Simulation summary

Q: What does B2GP-PLYP-D3(BJ)//ωB97X-D3(BJ) give for H-atom loss on electron ionization of gaseous TaH5 (products: TaH4⁺ + H + 2 e⁻) (remark: not checked against measurements)?
A: The 0 K thermochemical threshold energy is 10.44 eV.

Q: What does rev-vdW-DF2 give for Si-terminated TaSi2(10-12) with one Ta atom 0.8 Å below the surface replaced by I (I relaxes off the site) (remark: a host atom moved far off its site)?
A: The Δz of I from the topmost clean-surface atoms (positive outward) is 0.98 Å, the I displacement from the ideal lattice site is 2.11 Å, the d_min(I–Si) is 2.80 Å, the d_min(I–Ta) is 2.96 Å, the atoms-in-molecules (AIM) charge of iodine is -0.32 e and the maximum displacement of the host atoms is 1.33 Å.

Task: estimate the PBE0-D3(BJ)//ωB97X-D3(BJ) result for the reactant complex of the gas-phase reaction Hf(CH3O)3Cp + SiF(OH)(OSiH3)2 → Hf(OSiF(OSiH3)2)(CH3O)3 + CpH (singlet; second reactant: a molecular model of a silanol beside a fluoride; surface modeled: silica) (remark: not checked against measurements).
Answer: relative enthalpy at 298 K (vs. separated reactants) -63.2 kJ mol⁻¹

Task: estimate the DFT-PBEsol result for P solute substituting for Ir at the edge dislocation with Burgers vector 1/2⟨110⟩ in Ir (space group No. 225) (Burgers vector 1/2⟨110⟩, line along ⟨112⟩, glide plane (111), one defect per 9.4 Å of line) (remark: the same calculation in r2SCAN missed its lab check in other metals).
Answer: defect–dislocation interaction energy, with attraction counted as positive 2.83 eV

Q: What does DFT-HSE06 give for Ca replacing Zn in GaInZnO4 (space group No. 160) (ordered model, neutral) (remark: its small supercell probably lowers the symmetry)?
A: The on-site IFC of Ca (softest axis) is 12.3 eV/Å², the Ca self-force constant in the principal direction of intermediate stiffness is 12.4 eV/Å² and the on-site IFC of Ca (stiffest axis) is 15.0 eV/Å².

Q: What does rev-vdW-DF2 give for the reaction Ru(CH3)Cl3* → RuCl3* + CH3* on Al-terminated RuAl(100) (remark: this method puts whole depositions too far uphill; a bond is so stretched that an adsorbate may be little more than its pieces)?
A: The ΔE_rxn (species adsorbed separately) is 0.25 eV.

Q: What does transition-state theory on r2SCAN+rVV10 give for the reaction [C5H7O2]* + Mo(NMe2)4 → NMe2* + [C5H7O2]Mo(NMe2)3* (Mo(NMe2)4 = tetrakis(dimethylamido)molybdenum) at a full inhibitor layer of acetylacetone (enol) (bound by Hacac + OH* → C5H7O2* + H2O; 3.6 per nm²), less one molecule per cell, on amorphous Al2O3 with 7.2×10¹⁴ OH/cm² (1.11 nm² cell, gas at 10 Pa) (remark: not checked against measurements; a higher saddle may lie on the way; an unconfirmed saddle; one patch of a glass that a learned potential made; the slab has a lower form; with estimated vibrations)?
A: The log₁₀ of the Arrhenius prefactor for the surface reaction starting from the adsorbed state, in s⁻¹, at 250 °C is 9.4 and the log10 of the rate constant from the adsorbed state in s⁻¹ at 250 °C is -16.1.

Task: estimate the ωB97M-V/SMD//B3LYP-D4 result for Si-N bond breaking in silicon nitride (modeled by the cluster Si(OH)3-NHSiH3) by an aqueous F⁻/NH4⁺ etchant (3 further explicit waters, etchant at 1 mol/L, its parts already together, associative path) (remark: this method missed its lab check; ωB97M-V's Si-N barriers are far below those from measured etch rates).
Answer: gas-phase electronic contribution to ΔG‡ at 25 °C -80.1 kJ mol⁻¹, continuum solvation contribution to the Gibbs energy of activation at 25 °C 54.5 kJ mol⁻¹, zero-point energy contribution to the Gibbs free energy of activation at 25 °C 6.2 kJ mol⁻¹, thermal enthalpy contribution to the Gibbs free energy of activation at 25 °C -3.1 kJ mol⁻¹ and entropic contribution (−TΔS‡) to the Gibbs free energy of activation at 25 °C 61.0 kJ mol⁻¹

Task: estimate the PBE0-D3(BJ)//ωB97X-D3(BJ) result for gaseous Ru(MeCp)2 (name: bis(methylcyclopentadienyl)ruthenium) (remark: not checked against measurements).
Answer: adiabatic ionization energy (AIE) 6.88 eV

Q: What does CCSD(T)//ωB97X-D3(BJ) give for the electron-impact fragmentation of InH3(CO) gas into the anion InH3⁻ and the cation CO⁺ (remark: not checked against measurements)?
A: The 0 K thermochemical threshold energy is 13.66 eV.

Q: What does ωB97M-V//ωB97X-D3(BJ) give for the gas-phase protolysis Cu(acac)2 + HI → Cu(acac)I + Hacac (Hacac: acetylacetone (enol), acac: acetylacetonate) (remark: this method missed its lab check on transition metals' reaction enthalpies)?
A: The 298 K reaction enthalpy is -4.6 kJ mol⁻¹, the reaction Gibbs free energy (T = 100 °C, p = 1 bar) is -22.4 kJ mol⁻¹, the reaction Gibbs free energy (T = 200 °C, p = 1 bar) is -27.2 kJ mol⁻¹, the reaction Gibbs free energy (T = 300 °C, p = 1 bar) is -31.9 kJ mol⁻¹ and the reaction Gibbs free energy (T = 400 °C, p = 1 bar) is -36.4 kJ mol⁻¹.

Q: What does detailed balance with unit sticking on optB88-vdW//rev-vdW-DF2 give for H2O adsorbed on Al-terminated θ-CuAl2(001) (remark: the same calculation in rev-vdW-DF2 missed its lab check on binding energies)?
A: The log10 of the desorption rate constant in s⁻¹ at 200 °C is 9.8, the log10 of the desorption rate constant in s⁻¹ at 300 °C is 10.7 and the log10 of the desorption rate constant in s⁻¹ at 400 °C is 11.3.

Q: What does rev-vdW-DF2 give for gaseous Ru(C5F5)(C5H5) (C5F5 has SMILES Fc1c(F)c(F)[c-](F)c1F) (from the crystal with space group P21/m, 2 formula units per primitive cell, hypothetical packing copied from the Fe analogue)?
A: The total dipole moment is 2.52 D, the lowest harmonic vibrational frequency is 19 cm-1 and the Ru-C bond length (avg.) is 2.176 Å.

Task: estimate the HSE06 (relaxed in HSE06) result for O-site F in amorphous Ga-Zn mixed oxide ([Ga]:[Zn] = 2:1) (at an O site originally bonded to Ga at 1.85 Å, Ga at 2.03 Å, Zn at 2.12 Å, Zn at 2.15 Å, Fermi level at the conduction band minimum, against ½F2 and ½O2) (remark: a learned potential made the glass; not checked against measurements; one site in one model; includes a lasting rearrangement of the glass).
Answer: formation energy of the defect in the -1 charge state 0.54 eV

Q: What does DFT-PBEsol give for the perovskite compound CaHfO3 ((111) film at -2% biaxial strain, space group P21/c, pseudocubic axes a ≤ b ≤ c) (remark: the same calculation in r2SCAN+rVV10 missed its lab check; r2SCAN+rVV10 missed a lab check of how strain shifts anatase's soft mode)?
A: The ω_soft (E ∥ a) is 87 cm-1, the frequency of the soft mode polarized along b is 187 cm-1, the wavenumber of the soft transverse optical phonon polarised along c is 187 cm-1, the Δε_soft/ε_ion along a is 0.24, the fractional soft-mode contribution to ε_ion along b is 0.10 and the Δε_soft/ε_ion along c is 0.10.

Task: estimate the optB88-vdW//r2SCAN+rVV10 result for the reaction MoO2Cl2 → MoO2Cl* + Cl* at a full inhibitor layer of HCOOH (bound by HCOOH → CHO2* + ½ H2; 7.2 per nm²) on pristine Mo(110) (1.54 nm² cell) (remark: not checked against measurements).
Answer: energy of the adsorbed products relative to the separated reactants 0.45 eV

Task: estimate the RPBE on r2SCAN+rVV10 geometries result for bare TiN(100).
Answer: WF 2.63 eV

Q: What does DFT-PBEsol give for HfO2:Ti (Pca2₁, Ti on 6.25% of cation sites) ((111) film at -3% biaxial strain, one quasi-random Hf30Ti2O64 cell, single domain, axis 1 the long one and 3 along the polarization as counted from fluorite) (remark: not checked against measurements)?
A: The piezoelectric coefficient e33 is -1.95 C m⁻², the piezoelectric coefficient e31 is -1.20 C m⁻², the piezoelectric coefficient e32 is -1.70 C m⁻², the piezoelectric coefficient e15 is -0.16 C m⁻² and the piezoelectric coefficient e24 is 0.84 C m⁻².

Q: What does r2SCAN+rVV10 on r2SCAN geometries give for Ge dissolved interstitially in a-SiCN:H with 39% H (charge +1, Fermi level at mid-gap, mean over cells' lowest sites) (remark: not checked against measurements; the glass is a bond-switching model)?
A: The solution energy with bulk germanium as the reference state is 2.46 eV and the solution energy (atomic Ge reference) is -1.60 eV.

Task: estimate the PBEsol on HSE06 geometries result for the Fe interstitial in Si-I (charge +1, spin 3/2, about C3v symmetry, nucleus: Si with 4 Si at 2.35 to 2.36 Å, 4.53 Å from the atom with the most spin, mean of 3 alike).
Answer: Voronoi spin population of the atom 0.006 electrons

Task: estimate the harmonic transition-state theory on optB88-vdW//rev-vdW-DF2 result for the elementary step SiBr2I2* → SiBr2I* + I* on Si-terminated MoSi2(10-11) (hexagonal phase) (remark: the same calculation in rev-vdW-DF2 missed its lab check on barriers; the surface itself rearranges; no saddle, as the path falls straight to the products).
Answer: log10 k_f(200 °C) in s⁻¹ 11.3, log10 k_f(300 °C) in s⁻¹ 11.6, log10 k_f(400 °C) in s⁻¹ 11.8, log10(k_rev/s⁻¹) at 300 °C, per site at unit coverages -0.2 and log10 of the reactive uptake coefficient per gas-surface collision at T = 300 °C -0.1

Task: estimate the HSE06 (relaxed in HSE06) result for oxygen vacancy in amorphous indium–gallium oxide (In:Ga atomic ratio 3:1) (180-atom sample no. 5, Fermi level at the conduction band minimum, against ½O2) (remark: a learned potential made the glass; not checked against measurements; corrected for the glass's own relaxation).
Answer: ΔE_f of the most stable configuration among the sites, q = +2 0.94 eV

Q: What does HSE06 on r2SCAN+rVV10 geometries give for polar orthorhombic (Pca21) ZrO2 with Y on 6.25% of the cation sites and Nb on 6.25% of the cation sites ((001) film at 0% biaxial strain, one quasi-random Zr28Y2Nb2O64 cell, uniform polarization reversal with oxygen crossing the cation planes, through Pbcm) (remark: not checked against measurements)?
A: The ΔE_sw (switching barrier) is 159.3 meV per formula unit.

Q: What does PBEsol on r2SCAN geometries give for an interstitial Tl atom in organosilicate glass (SiCOH) with 25% CH2 bridges (Fermi level at mid-gap) (remark: not checked against measurements; the glass is a bond-switching model)?
A: The ground-state charge state is 1 e.